Simulation summary

HSE06@PBE gives 4H-SiC (P63mc) a theoretical energy gap of 3.18 eV. As measured, it has a band gap of 3.1 eV (4H, 298 K). LDA predicts that ordered CdS0.5Te0.5 (11-20) (P3m1) (6.5-Å-thick slab) has a γ_surf of 0.34 J m-2. PET-OMat-S (machine-learned potential) predicts that MgCd2PAs (11-20) (P3m1) (6.3-Å-thick slab) has a γ_surf of 0.52 J m-2. PBE+D3(BJ) gives a neutral Se vacancy (site 1 of 2) in Hf2SSe2Te (P3m1) (24-atom cell) (remark: doubtful) a density of electronic states g(E) within roughly 0.4 eV on either side of the Fermi level of 0.383 states/eV per atom. LDA gives cesium triiodide (001) (Pnma) (10.1-Å-thick slab) an ionisation energy of 6.09 eV. CHGNet 0.3.0 (machine-learned potential) predicts that ordered NbAs0.5P0.5 (010) (Imm2) (3.4-Å-thick slab) has a γ_surf of 1.40 J m-2. PW91 gives K4IrO4 (100) (I4/m) (15.6-Å-thick slab) a net magnetic moment μ of 0.33 μB/atom. PBE gives the (0001) surface of dhcp Co (P63/mmc) (6.1 Å film) a mean distance to the closest neighbouring atom of 2.454 Å, a film thickness t from the outermost nuclear positions of 3.972 Å and a minimum nearest-neighbour distance of 2.454 Å. r²SCAN gives ordered Cd0.2Hg0.8Te (F222) a unit cell dimension a of 6.572 Å, a unit cell dimension b of 6.576 Å and a lattice constant c of 32.82 Å. LDA gives the (100) surface of AlTaO4 (C2/m) (5.8 Å film) an electron affinity (EA) of 3.69 eV. PBE gives a Cd-on-Ga substitution (Cd_{Ga}) in ordered Ga0.5Al0.5Sb (R3m) (on 1 of 7 sublattice sites) a unit cell dimension a of 4.406 Å, a lattice constant c of 21.73 Å, a ⟨d⟩ from the doped site to its 4 NNs of 2.806 Å and a ΔV/V (per-atom volumes) of 1.024 %. PBEsol gives P substituting for S (next to 3 Be and 1 Zn) in BeZnS2 (P3m1) (under -3% of biaxial strain in the (0001) plane, 1 in 18) (remark: doubtful: it includes the strain energy of another functional's geometry) a ΔE_sub of 2.65 eV. PBE predicts that the (11-20) surface of TaGe2Sb (R3m) (3.7 Å film) has an electron affinity (EA) of 4.29 eV. PBEsol gives ordered Ge0.25Si0.75 (11-20) (P3m1) (5.8 Å thick hydrogen-passivated film) a γ (relative to bulk and molecular H2) of 0.223 J m-2. SevenNet-l3i5 (machine-learned potential) gives Te2GeO6 (P21/c) a formation enthalpy of -1.23 eV atom⁻¹. PW91 predicts that a (010)-oriented film of TaW (film thickness ~9 Å, {110}-oriented with respect to the parent cubic axes) has a workfunction of 4.79 eV. r2SCAN+D3(BJ) predicts that neutral antisite Se on the S sublattice (Se_{S}) (next to 2 Hf and 1 Ti) in ordered Hf0.5Ti0.5SSe (Pm) (24-atom cell, chemical potentials of the pure elements) has a formation enthalpy of 0.51 eV. PBE gives ordered Ga0.2Al0.8As0.2Sb0.8 (P1) (remark: doubtful: it relaxed to a cell whose proportions differ from the given one's by over 8%) an average volume per atom of 28.7 A^3/atom. PBEsol gives Ga5N2Sb3 (C2) a density of electronic states g(E) within roughly 0.4 eV on either side of the Fermi level of 0.052 states/eV per atom. RPBE predicts that Bi substituting for Ti in TiGeO4 (Pnc2) (1 in 4) (remark: doubtful) has a total magnetic moment per cell of 0.174 Bohr magnetons and a maximum atom-resolved spin moment of 0.032 Bohr magnetons. LDA gives a Pb-on-Bi substitution (Pb_{Bi}) (site 2 of 3) in nevskite (bismuth monoselenide) (on 1 of 18 sublattice sites) (remark: doubtful: it includes the strain energy of another functional's geometry) a ΔE_sub of -0.24 eV. PBE predicts that the (110) surface of TiVGe2Si2 (F222) (4.2 Å film) has a γ_surf of 1.26 J m-2. PBE predicts that zinc telluride (I-4m2) ((001) biaxial strain, ε∥ = +1.2%) has a unit cell dimension a of 4.423 Å and a lattice constant c of 6.065 Å. MACE-MPA-0+D3(BJ) (machine-learned potential) gives t-hafnium oxide (100) (7.1-Å-thick slab) a γ_surf of 1.39 J m-2. r2SCAN+D3(BJ) predicts that ZrMoS4 (R3m) (remark: doubtful) has a density of electronic states g(E) within roughly 0.4 eV on either side of the Fermi level of 0.161 states/eV per atom. PET-OMat-S (machine-learned potential) gives ordered Na0.25Li0.75Cl (Pm-3m) a θD^el of 374.8 K. r²SCAN predicts that SrZn2Ag (110) (P4/mmm) (12.1-Å-thick slab) has a γ_surf of 0.38 J m-2. PBE predicts that Sc4O3Se3 (R32) has a C33 of 149.9 GPa, a C44 of 40.80 GPa, a maximum phonon frequency at Γ (simulation cell) of 390.5 cm-1, an isotropic Poisson ratio (VRH) of 0.330, an aggregate compressional wave velocity VP of 5.919 km s⁻¹ and an aggregate shear-wave velocity VS of 2.983 km s⁻¹. PET-OMAD-S (machine-learned potential) predicts that HfMoN2 (P-6m2) has a C44 of 150.1 GPa, an isotropic Poisson ratio (VRH) of 0.253, an aggregate compressional wave velocity VP of 6.623 km s⁻¹, an aggregate shear-wave velocity VS of 3.809 km s⁻¹ and a θD^el of 572.3 K. PBEsol gives L12 Ni3Fe (Pm-3m) a net magnetic moment μ of 1.19 μB/atom. Experimentally, it has a saturation moment per atom of 1.2 μB (Cu3Au type, ordered, approximate). PBEsol gives rutile titanium dioxide (001) (4.4-Å-thick slab) a mean distance to the closest neighbouring atom of 1.867 Å, a film thickness t from the outermost nuclear positions of 2.863 Å and a minimum nearest-neighbour distance of 1.851 Å. HSE06@PBE gives rhombohedral indium oxide (0001) (9.7-Å-thick slab) an ionisation energy of 7.72 eV. In the lab, In2O3 (Ia-3) shows an ionisation energy of 8.15 eV.